Compound, Symmetry, System, Functional, Remark, Result
Pt2Al3, P-3m1, "In substituting for Pt, 8.33% In", DFT-r2SCAN, -, density of states within about 0.4 eV of the Fermi level 0.171 states/eV per atom
AgAu4, "I4/mmm, No. 139", -, r2SCAN+SOC, -, density of states within about 0.4 eV of the Fermi level 0.252 states/eV per atom
BiZr2Sc2As, "I4mm, No. 107", "neutral vacant Bi site, 30-atom cell", HISS, -, density of states within about 0.4 eV of the Fermi level 0.729 states/eV per atom
Al2Pd4La, "I4/mmm, No. 139", -, M06-SX, -, density of states within about 0.4 eV of the Fermi level 0.313 states/eV per atom
LaZnAl, C2/m, -, AM05, -, density of states within about 0.4 eV of the Fermi level 0.609 states/eV per atom
Pd3RhCa2Ge4, "P-4m2, No. 115", -, OFR2, -, density of states within about 0.4 eV of the Fermi level 0.456 states/eV per atom
Ga5Cd3Mg, "Fmm2, No. 42", -, HISS, -, density of states within about 0.4 eV of the Fermi level 0.331 states/eV per atom; energy of mixing from MgCd8 and MgGa8 in the I4/mmm structure 33.13 meV/atom
CeSeH, "P6_3/mmc, No. 194", -, SOGGA, -, density of states within about 0.4 eV of the Fermi level 2.132 states/eV per atom; spin polarisation near the Fermi level 74.21 %; largest spin moment on one atom 0.851 μB
TaWVC3, "P3m1, No. 156", "substitutional Sn impurity at the vanadium site, 1 in 4", WC, -, density of states within about 0.4 eV of the Fermi level 0.456 states/eV per atom
Si6CGe5, "Pm, No. 6", -, DFT-r2SCAN, -, density of states within about 0.4 eV of the Fermi level 0.060 states/eV per atom
Al2GaHf, "I4/mmm, No. 139", "substitutional Cd impurity at the Al site, 1 in 18", r2SCAN+SOC, -, density of states within about 0.4 eV of the Fermi level 0.306 states/eV per atom
BaCaAu10, Pmmm, "neutral Au vacancy (site 2 of 5), 24-atom cell", r2SCAN+D3(BJ)+SOC, -, density of states within about 0.4 eV of the Fermi level 0.345 states/eV per atom
Al6VNb, "P4/mmm, No. 123", "substitutional Ti impurity at the vanadium site, 1 in 4", DFT-r2SCAN, -, density of states within about 0.4 eV of the Fermi level 0.235 states/eV per atom
Sn5Nb, "Pmma, No. 51", "substitutional Ta impurity at the Nb site, 1 in 4", r2SCAN+SOC, -, density of states within about 0.4 eV of the Fermi level 0.430 states/eV per atom
Pt2Sc3Mg, "Pmc2_1, No. 26", "neutral antisite Pt on the Mg sublattice, 24-atom cell", DFT-PBEsol, -, density of states within about 0.4 eV of the Fermi level 0.792 states/eV per atom
Al16Ru7Ti6, "Fm-3m, No. 225", "neutral vacant Ru site (site 2 of 2), 29-atom cell", TM, -, density of states within about 0.4 eV of the Fermi level 0.701 states/eV per atom
Ga3B5N4As4, "Cm, No. 8", "neutral antisite As on the B sublattice (site 1 of 5), 32-atom cell", DFT-PBEsol, -, density of states within about 0.4 eV of the Fermi level 0.109 states/eV per atom
Ga4CoRu3La2, "C222, No. 21", "substitutional Ir impurity at the Ru site (site 2 of 3), 1 in 9", DFT-r2SCAN, "doubtful: the average over energy may be far from the value at the Fermi level itself, and can even change the other way", density of states within about 0.4 eV of the Fermi level 0.586 states/eV per atom
ordered W0.5Mo0.5STe, "P2_1/m, No. 11", "substitutional I impurity at the S site (next to 3 W), 1 in 8", r2SCAN+D3(BJ), -, density of states within about 0.4 eV of the Fermi level 0.342 states/eV per atom
Y4C5, "Pbam, No. 55", "substitutional Hf impurity at the Y site (5-fold site), 1 in 16", HISS, doubtful: the cell isn't fully relaxed, density of states within about 0.4 eV of the Fermi level 0.210 states/eV per atom
Co2AgS4, I41/amd, -, AM05, -, density of states within about 0.4 eV of the Fermi level 0.531 states/eV per atom
ordered Hf0.5Zr0.5N, "P-6m2, No. 187", "substitutional Ta impurity at the Hf site, 25% Ta", DFT-HSE06, -, density of states within about 0.4 eV of the Fermi level 0.224 states/eV per atom
ordered Mg1.5Zn1.5La, "R3m, No. 160", -, DFT-r2SCAN, -, density of states within about 0.4 eV of the Fermi level 0.408 states/eV per atom
Ni5Co6Ir, "Cmmm, No. 65", "neutral vacant Ni site (site 3 of 3), 36-atom cell", DFT-HSE06, "doubtful: the cells may be in different spin or electronic states, so their differences needn't come from the stated change", density of states within about 0.4 eV of the Fermi level 0.323 states/eV per atom; spin polarisation near the Fermi level -31.10 %; net spin moment of the cell 49.04 μB; largest spin moment on one atom 2.250 μB
BiGa, "P2/m, No. 10", -, DFT-PBEsol, doubtful, density of states within about 0.4 eV of the Fermi level 0.451 states/eV per atom
Ni2CoMoSi5, "I-4m2, No. 119", "neutral antisite Ni on the Co sublattice, 45-atom cell", DFT-HSE06, -, density of states within about 0.4 eV of the Fermi level 0.289 states/eV per atom
anti-CdI2-type Ti2O, P-3m1, -, PBEsol+SOC, -, density of states within about 0.4 eV of the Fermi level 0.431 states/eV per atom
SbP, P-1, "neutral O interstitial, 36-atom cell", r2SCAN+D3(BJ), -, density of states within about 0.4 eV of the Fermi level 0.139 states/eV per atom
GaCu3Mg2, "P6_3/mmc, No. 194", "substitutional Sn impurity at the Ga site, 1 in 6", DFT-PBEsol, -, density of states within about 0.4 eV of the Fermi level 0.261 states/eV per atom
Al3Fe2Si, "Fd-3m, No. 227", "substitutional Ge impurity at the Si site, 1 in 4", DFT (LDA), -, density of states within about 0.4 eV of the Fermi level 0.593 states/eV per atom
Al3Ir, "P6_3/mmc, No. 194", "substitutional Ga impurity at the Ir site, 25% Ga", MS2, -, density of states within about 0.4 eV of the Fermi level 0.332 states/eV per atom
PdLa, "P2_1/m, No. 11", -, DFT-PBEsol, doubtful: it relaxed to a cell whose proportions differ from the given one's by over 8%, density of states within about 0.4 eV of the Fermi level 0.763 states/eV per atom